At the r²SCAN-L level, As_{Te} (site 4 of 5) in ZnHg5SeTe5 [P1, No. 1] (1 out of 15) (remark: doubtful: it includes the strain energy of another functional's geometry) shows a substitution energy of 0.97 eV.